Simulation summary

According to r2SCAN+rVV10, wurtzite-structure GaN with 41.7% of its cation sites occupied by Sc ((0001) film, -3% epitaxial strain, one Ga$_{28}$Sc$_{20}$N$_{48}$ SQS supercell, single-domain state) (remark: this method missed its lab check) has an effective thin-film piezoelectric coefficient d$_{33}$,f (substrate-clamped, along the surface normal) of 3.23 pm/V.
At the B3LYP-D4/C-PCM level, the first transition state in the aqueous oxidation of the Ge-Ge bond of GeH(GeH3)F-GeH3 (a cluster model of germanium) by peracetic acid (3 further explicit waters, etchant at 1 mol/L, multistep oxidation; at this point: Ge-O forms and 2 H transfers) shows a Ge-Ge bond distance (bond to the leaving group) of 2.438 Å, an imaginary-mode frequency ν$_i$ (magnitude) of 515 1/cm, a Ge···O distance for the bond being formed of 2.284 Å and a bond angle between the attacking and departing groups of 87 °.